DFT results

We ran EAM (force field) on the (10-11) surface of D024 ZrPd3 (P63/mmc) (9.7 Å film) and found that its surface energy is 1.93 J/m2.